First-principles data

With r²SCAN, we obtain for the (010) surface of monoclinic iron palladium (P2_1/m, no. 11) a workfunction of 4.5 eV.